Computed values

With r2SCAN+rVV10, we obtain for Ta<sub>4</sub>Mo<sub>3</sub> (P6/mmm, no. 191) (using the Ta<sub>4</sub>Cr<sub>3</sub> cell parameters) a DOS near E<sub>F</sub> (about ±0.2 eV) of 0.865 states/eV per atom. Calculations on HfSnS<sub>2</sub> (R-3m, no. 166) with r2SCAN yield a DOS near E<sub>F</sub> (about ±0.2 eV) of 0.446 states/eV per atom, a mean carrier speed at the Fermi energy of 6.895 10⁵ m/s, an intraband plasma frequency ω<sub>p</sub> (isotropic average) of 5.262 eV, a Drude ħω_p (ab-plane component) of 5.942 eV, an intraband plasma energy for polarisation parallel to the c axis of 3.530 eV and a direction-averaged ρλ of 13.86 10⁻¹⁶ Ω m². Calculations on RhAl<sub>3</sub> (P4/nmm, no. 129) with WC yield a DOS near E<sub>F</sub> (about ±0.2 eV) of 0.426 states/eV per atom. With BEEF-vdW, we obtain for AlGa<sub>3</sub>N<sub>3</sub>As (Cm, no. 8) a DOS near E<sub>F</sub> (about ±0.2 eV) of 0.090 states/eV per atom. With r2SCAN+SOC, we obtain for TiNb<sub>2</sub>Mo<sub>5</sub> (I4/mmm, no. 139) a DOS near E<sub>F</sub> (about ±0.2 eV) of 0.740 states/eV per atom. With HISS, we obtain for inverse Heusler Mn<sub>2</sub>RuSn (-1.5% equibiaxial strain in (111)) a DOS near E<sub>F</sub> (about ±0.2 eV) of 0.285 states/eV per atom, a spin polarisation in the vicinity of the Fermi level of 42.97 % and a maximum local spin moment of 4.278 Bohr magnetons. With optB88-vdW, we obtain for ordered In<sub>0.5</sub>Al<sub>0.5</sub>Sb (Cmmm, no. 65) (remark: doubtful) a DOS near E<sub>F</sub> (about ±0.2 eV) of 0.481 states/eV per atom and a mean carrier speed at the Fermi energy of 8.261 10⁵ m/s. Calculations on CaNi<sub>4</sub>AsP<sub>2</sub> (P4/mmm, no. 123) with PBEsol yield a DOS near E<sub>F</sub> (about ±0.2 eV) of 0.616 states/eV per atom, a Hill shear modulus of 64.45 GPa, an aggregate Young's modulus Y (VRH) of 168.3 GPa, a second-order elastic constant C<sub>11</sub> of 246.8 GPa, a second-order elastic constant C<sub>12</sub> of 75.45 GPa and a second-order elastic constant C<sub>13</sub> of 105.9 GPa. Calculations on LiCu<sub>2</sub>Ge (Fm-3m, no. 225) with MS2 yield a DOS near E<sub>F</sub> (about ±0.2 eV) of 0.227 states/eV per atom and a mean carrier speed at the Fermi energy of 11.01 10⁵ m/s. Calculations on HfZrPb (P4/nmm, no. 129) (using the HfZrSn cell parameters) with BEEF-vdW yield a DOS near E<sub>F</sub> (about ±0.2 eV) of 0.745 states/eV per atom. Calculations on ScCu<sub>2</sub>Ga<sub>4</sub> (R-3m, no. 166) (using the ScIr<sub>2</sub>Ga<sub>4</sub> cell parameters) with HSE12s yield a DOS near E<sub>F</sub> (about ±0.2 eV) of 0.273 states/eV per atom. Calculations on RuPt<sub>5</sub> (C2/m, no. 12) with r2SCAN+SOC yield a DOS near E<sub>F</sub> (about ±0.2 eV) of 1.289 states/eV per atom. With WC, we obtain for LaIr<sub>2</sub>Al<sub>2</sub> (I4/mmm, no. 139) (using the LaIr<sub>2</sub>Ga<sub>2</sub> cell parameters) a DOS near E<sub>F</sub> (about ±0.2 eV) of 0.508 states/eV per atom. With OFR2, we obtain for CaZnO<sub>2</sub> (P4/mmm, no. 123) a DOS near E<sub>F</sub> (about ±0.2 eV) of 0.074 states/eV per atom. With PBEsol, we obtain for TaPt5 (C2/m) a DOS near E<sub>F</sub> (about ±0.2 eV) of 0.664 states/eV per atom. Calculations on Heusler ScPd<sub>2</sub>Sn (Fm-3m, no. 225) (uniaxial [001] strain of +2%) with PBEsol+SOC yield a DOS near E<sub>F</sub> (about ±0.2 eV) of 0.491 states/eV per atom and a mean carrier speed at the Fermi energy of 4.808 10⁵ m/s. With PBEsol, we obtain for CaPdGeSi2 (I4mm) a DOS near E<sub>F</sub> (about ±0.2 eV) of 0.292 states/eV per atom, a Hill shear modulus of 32.78 GPa, an aggregate Young's modulus Y (VRH) of 88.15 GPa, a second-order elastic constant C<sub>11</sub> of 121.8 GPa, a second-order elastic constant C<sub>12</sub> of 73.49 GPa and a second-order elastic constant C<sub>13</sub> of 79.36 GPa. Calculations on ScMo<sub>5</sub> (C2/m, no. 12) (biaxially strained by +1.5% in the (001) plane, cell otherwise fixed) with HSE06 yield a DOS near E<sub>F</sub> (about ±0.2 eV) of 0.561 states/eV per atom, a strain energy E<sub>s</sub> of 11.44 meV/atom and a mean in-plane normal stress in the tension-positive convention of 7.316 GPa. With r2SCAN+SOC, we obtain for LaAuCu<sub>4</sub> (F-43m, no. 216) a DOS near E<sub>F</sub> (about ±0.2 eV) of 0.460 states/eV per atom. Calculations on Hf2LiGa (Fm-3m) (on the lattice of Hf2CuGa) with HSE06 yield a DOS near E<sub>F</sub> (about ±0.2 eV) of 0.389 states/eV per atom and a mean carrier speed at the Fermi energy of 4.276 10⁵ m/s. Calculations on FeNi<sub>5</sub> (P-62m, no. 189) with PBEsol yield a DOS near E<sub>F</sub> (about ±0.2 eV) of 1.052 states/eV per atom, a spin polarisation in the vicinity of the Fermi level of -68.92 %, a Hill shear modulus of 95.34 GPa, an aggregate Young's modulus Y (VRH) of 250.7 GPa, a second-order elastic constant C<sub>11</sub> of 367.5 GPa and a second-order elastic constant C<sub>12</sub> of 173.8 GPa. With vdW-DF3-opt1, we obtain for WPdPt (Cmcm) a DOS near E<sub>F</sub> (about ±0.2 eV) of 0.637 states/eV per atom. Calculations on NiBi2 (C2/m) (+2.4% uniaxial strain along [001]) with vdW-DF2 yield a DOS near E<sub>F</sub> (about ±0.2 eV) of 0.487 states/eV per atom. Calculations on Nb<sub>2</sub>Pd<sub>3</sub> (Immm, no. 71) (uniaxial [010] strain of -3%) with WC yield a DOS near E<sub>F</sub> (about ±0.2 eV) of 0.732 states/eV per atom. With rVV10, we obtain for ZrMoSe4 (P-6m2) (on the lattice of TiMoSe4) a DOS near E<sub>F</sub> (about ±0.2 eV) of 0.245 states/eV per atom. With r2SCAN, we obtain for Mo4Ru3Al (P4/mmm) (on the lattice of Ta4Ru3Al) a DOS near E<sub>F</sub> (about ±0.2 eV) of 0.943 states/eV per atom. Calculations on YScTe (P4/nmm) with HSE06 (remark: doubtful: the average over energy may be far from the value at the Fermi level itself, and can even change the other way) yield a DOS near E<sub>F</sub> (about ±0.2 eV) of 0.723 states/eV per atom. Calculations on Y<sub>4</sub>PdZn<sub>2</sub>Al (R-3m, no. 166) with vdW-DF-C09 yield a DOS near E<sub>F</sub> (about ±0.2 eV) of 0.656 states/eV per atom. Calculations on C49 TiSi<sub>2</sub> with HSE06 yield a DOS near E<sub>F</sub> (about ±0.2 eV) of 0.194 states/eV per atom. Calculations on InAuNiSn (P3m1, no. 156) with r2SCAN+rVV10 yield a DOS near E<sub>F</sub> (about ±0.2 eV) of 0.474 states/eV per atom and a mean carrier speed at the Fermi energy of 8.012 10⁵ m/s. Calculations on ordered Sn<sub>0.3</sub>Si<sub>0.7</sub> (I-4m2, no. 119) (using the Ge<sub>3</sub>Si<sub>7</sub> cell parameters) with mTASK yield a DOS near E<sub>F</sub> (about ±0.2 eV) of 0.120 states/eV per atom. Calculations on WN (Cm, no. 8) with MGGAC yield a DOS near E<sub>F</sub> (about ±0.2 eV) of 0.111 states/eV per atom.